Calculated properties

Crystal; Space group; Functional; Volume [Å³ per atom]
FeIn8(PF6)7F6; P1; r2SCAN; 15.3
ScMoO4; Pbcn; r2SCAN; 11.5
FeTbSi; P4/nmm; r2SCAN; 18.2
VIn7Cu8Se8S8; C2; r²SCANh; 22.5
luzonite-type In0.25Ga0.75As; -; r²SCAN+rVV10; 23.9
ZnNaKP2O7; P2_1/c; r2SCAN; 14.1
Cu3RuSi8P12; P1; r2SCAN; 17.9
RaBa5Ta36O96; C2; r2SCAN; 13.2
SbTe2; P21/m; r²SCAN+D4; 35.5
Cd15SrO16; Im-3m; HSE06; 13.2
Ir3Hf5; P6_3/mcm; r2SCAN; 18.8
Gd2Te5; Cmcm; r²SCAN+rVV10; 29.8